When the Mo(CO)6/monoclinic HfO2(-111) adsorption system, bare surface (coverage 0.76 per nm², intact) is calculated with r2SCAN+rVV10, the Bader charge on the adsorbate (net, positive for electron loss) is -0.20 e and the shift in the local vacuum level above the surface upon adsorption is 0.55 eV.
When the reaction Sc(CH3C(CH2)CH3)Br2* → ScBr2* + CH3C(CH2)CH3* on Al/Sc-terminated Al3Sc(111) is calculated with RPBE//rev-vdW-DF2, the forward barrier E$_a$,fwd, referenced to the adsorbed reactant is 1.03 eV.
When adsorbed SiH$_3$SiH$_2$SiH$_2$ on Sc–Si-terminated ScSi(010) (lattice constants ordered c < a < b) is calculated with r2SCAN+rVV10//rev-vdW-DF2 (remark: the same calculation in rev-vdW-DF2 missed its lab check; the program warned about an electronic state), the formation energy with SiH$_4$(g) and H$_2$(g) as reference states is -2.03 eV.
We ran RPBE on a single adatom of Cu on the Mo(110) substrate capped with one pseudomorphic Ag layer (remark: the same calculation in r2SCAN+rVV10 missed its lab check on metal adatoms; the clean slab's structure differs between functionals; the added element's arrangement is assumed) and found that its E$_b$ of the adatom relative to the free atom (negative = bound) is -2.159 eV.
We ran r2SCAN+rVV10 on a full inhibitor layer of p-toluidine (bound by toluidine → C7H8N* + ½ H2) on bare (111) face of copper (1.48 nm² cell, 4.0 molecules per nm²) (remark: this method missed its lab check on layers' densities and losses) and found that its layer-averaged reaction energy per molecule is -0.53 eV and its ΔE$_r$ of re-attaching the weakest-held molecule is -0.73 eV.
When the gas-phase dissociative electron attachment e⁻ + SiCl2(PH3) → SiCl2⁻ + PH3 is calculated with B2GP-PLYP-D3(BJ)//ωB97X-D3(BJ) (remark: not checked against measurements), the thermochemical onset at 0 K is -0.80 eV.
When a near-interface Si dangling-bond defect backed by one Si and two O in SiO$_2$ on Si(110) (1.4 Å into the amorphous SiO2 from interface 1, total charge 0, reaction: Si-H → bare Si + H on a nearby anion) is calculated with HSE (remark: one path at one site in one model; this method missed its lab check), the forward reaction barrier is 3.44 eV, the reverse reaction barrier is 0.93 eV and the E$_{FS}$ − E$_{IS}$ is 2.51 eV.
We ran ωB97M-V//ωB97X-D3(BJ) on gaseous CrF2 (name: chromium difluoride) and found that its energy of the relaxed cation relative to the cation at the neutral geometry is -0.36 eV and its anion relaxation energy (E$_{relaxed}$ − E$_{neutral}$ geometry) is -0.50 eV.
When the gas-phase bond fission of TiCl$_4$(CO) yielding TiCl$_3$(CO) + Cl is calculated with B2GP-PLYP-D3(BJ)//ωB97X-D3(BJ) (remark: not checked against measurements), the BDE(0 K) is 3.54 eV.
When a C atom (bonded to 3 H and N; one of 2 alike) of intact adsorbed HNMe2 on adsorbate-free Ir (111) facet (coverage 0.98 per nm²) is calculated with RPBE ΔSCF on r2SCAN+rVV10 geometries (remark: not checked against measurements), the core-level C 1s binding-energy shift (relative to C bonded to 3 H and N in gaseous HNMe2, after adding the adsorbate-free surface's work function) is -0.60 eV.
We ran r²SCAN on titanium interstitial migration in beta-Si$_3$N$_4$ (P6$_3$/m, no. 176) (path: the lowest for long-range travel along one line, charge +2) (remark: the supercell may bias an open shell's anisotropy; not checked against measurements) and found that its migration energy E$_m$ at ΔV/V$_0$ = -1.5% (hydrostatic) is 0.690 eV, its migration energy E$_m$ at ΔV/V$_0$ = +1.5% (hydrostatic) is 0.684 eV, its activation energy for migration under -2% biaxial strain in the (001) plane is 0.761 eV, its activation energy for migration under +2% biaxial strain in the (001) plane is 0.612 eV, its diffusion barrier for the most favourable orientation under uniaxial [100] loading, strain -1% is 0.642 eV and its diffusion barrier for the most favourable orientation under uniaxial [100] loading, strain +1% is 0.606 eV.
We ran PBE0-D3(BJ) on r2SCAN+rVV10 geometries on the reaction Si-O + HF → Si-F + H-O of one molecule with one Si-O bond in a-SiOₓ (x = 1.5, Si$_{44}$O$_{66}$ model) (at one 1.63 Å bond picked as typical, with the attacked Si bonded to 3 O and 1 Si, and the leaving O to 2 Si at an angle of 146° to the bond) (remark: the same calculation in r2SCAN+rVV10 missed its lab check on reaction energies; the glass is a bond-switching model) and found that its energy of the product minus that of the free molecule plus the empty glass is 0.30 eV.
We ran LAK on La on Zr's site in a stack of orthorhombic Hf0.5Zr0.5O2 between W(001) electrodes with 6.0 more O per nm² (2.7 Å from the electrode's outer plane at interface 1, at a site bonded to 7 O, 7.5×10¹³ per cm²) (remark: one site in one model) and found that its Bader electron transfer from the defect to the electrode is -0.64 and its lanthanum Bader charge is 2.11 e.
We ran r2SCAN ΔSCF on r2SCAN+rVV10 geometries on a surface In atom (bonded to 3 P, and to Cl of the adsorbate; 0.4 Å below the adsorbate-free surface's top heavy atom; one of 2 alike) beside intact adsorbed HfCl4 on bare, unpassivated (110) InP (coverage 0.68 per nm²) (remark: its lab check passed, but had no case like this; its calibration, in a metal, may not carry over) and found that its In 3d5/2 XPS binding energy referred to the vacuum level of the surface before adsorption and calibrated to a single measured peak is 449.28 eV.
We ran one-shot HSE06 on r2SCAN+rVV10 orbitals and geometries on a freestanding (110)-oriented ZrO$_2$ thin film 8 cation layers thick, cut from the ferroelectric orthorhombic Pca2_1 phase (polar axis c, with 4 H2O taken up on each face per 37 Å² cell) (remark: the same calculation in r2SCAN+rVV10 missed its lab check) and found that its surface energy (mean of both faces, relative to the crystal and free H2O at 0 K) is -0.48 J m-2 and its energy of adsorption on the initially bare film, per H$_2$O (negative when energetically favoured) is -1.169 eV.
We ran HSE06 on r2SCAN geometries on an O atom (bonded to 4 In at 2.10 to 2.29 Å) in non-crystalline In–Ga–Zn oxide with [In]:[Ga]:[Zn] = 4:1:1 (defect-free, quenched sample 4) (remark: such values missed their lab check; a learned potential made the glass; the sign means little, as η is near 1) and found that its ¹⁷O quadrupole coupling constant (C_Q) is 2.10 MHz.
When an Ag$_{C}$ center in 4H-SiC (on the 2b site with 4 Si neighbours at a mean 1.88 Å) is calculated with DD-RSH-CAM (remark: less sure for a partly filled d or f shell), the (2+/3+) charge transition level above the VBM is 1.26 eV and the (2+/3+) charge transition level below the CBM is 2.07 eV.
When charge-compensated Ba-doped tetragonal HfO$_2$ (P42/nmc) with Ba on 3.12% of cation sites and vacancies on 1.56% of O sites (clamped to the polar phase's (111) plane at 0% biaxial strain, in its own lowest orientation, one quasi-random Hf31BaO63 cell) is calculated with r2SCAN+rVV10 (remark: not checked against measurements; the tetragonal cell is distorted, and is tetragonal only on average), the ε$_∞$ (mean) is 4.75.
We ran LAK + a wind-force scattering model on the jump of one host Si atom into a neighboring Si vacancy in TaSi2 (P6222) (2.62 Å jump with fractional vector 0.32, 0.63, 0) (remark: the same calculation in r2SCAN missed its lab check; the calculated sign isn't robust; its sign is often wrong in transition metals) and found that its wind effective charge–resistivity product K for current along the hop direction (negative if the atom is pushed with the electrons) is 8 micro-ohm cm.
When randomly placed P atoms on Ti sites in Ti (P63/mmc) (12.0 per 100 lattice sites) is calculated with r2SCAN on PBEsol geometries (remark: the lattice partly rebuilt itself on relaxing; a cell changed shape, which a film might not allow), the approximate relative contribution of titanium to the PDOS at E$_F$ is 100 % and the approximate relative contribution of phosphorus to the PDOS at E$_F$ is 0.0 %.
When a surface O atom (bonded to 2 Si; 2.8 Å below the adsorbate-free surface's top heavy atom) beside reacted hexafluorobutadiene (split into C5H3F5 (with CH3 from the slab, with no bond to the surface) and F (on Si)) on amorphous SiO2 with 4.1 Si-CH3 per nm² (coverage 0.69 per nm²) is calculated with PBEsol ΔSCF on r2SCAN+rVV10 geometries (remark: its lab check passed, but had no case like this; one small patch, and a learned potential made the glass; other products may be lower), the O 1s XPS binding energy referred to the vacuum level of the surface before adsorption and calibrated to a single measured peak is 537.42 eV and the ΔBE(O 1s) vs. the substrate peak is 0.11 eV.
When V_O with added H near the a-SiO$_2$/a-InGaZnO$_4$ interface (2.2 Å into the amorphous InGaZnO4 from interface 2) is calculated with r²SCAN (remark: one site in one model; the passivant doesn't stay bonded at the defect; this method missed its lab check), the equilibrium O-H bond length, charge state +3 is 0.985 angstrom, the oxygen–hydrogen harmonic stretching wavenumber, charge state +3 is 3339 1/cm, the anharmonic O-H stretch wavenumber, charge state +3 is 3043 1/cm, the harmonic ω(O-D) at charge state +3 is 2431 1/cm and the anharmonic O-D stretching frequency, charge state +3 is 2275 1/cm.
When an O atom (bonded to 3 Ga; 2.80 Å from the defect) at an O vacancy (charge 0; the missing O was bonded to 3 Ga; nearest metals Ga at 1.5 Å, Ga at 1.7 Å, Ga at 2.2 Å, Ga at 3.3 Å and Ga at 3.5 Å) in a-Ga$_2$O$_3$ is calculated with r²SCAN (remark: not checked against measurements; a learned potential made the glass; with the core hole its sign may differ), the O 1s binding energy shift in the initial-state approximation, relative to the O mean in the pristine film is 0.56 eV and the initial-state contribution to the O 1s binding energy shift, referenced to the same atom with no defect present is 0.21 eV.
When cyclo[CH$_2$CH$_2$CH$_2$CHCH] on Si-terminated tetragonal MoSi$_2$(112) is calculated with r2SCAN+rVV10//rev-vdW-DF2 (remark: the same calculation in rev-vdW-DF2 missed its lab check on binding energies), the free energy of adsorption with harmonic vibrational contributions at 200 °C and 10 Pa is -0.14 eV, the free energy of adsorption with harmonic vibrational contributions at 300 °C and 10 Pa is 0.14 eV and the free energy of adsorption with harmonic vibrational contributions at 400 °C and 10 Pa is 0.42 eV.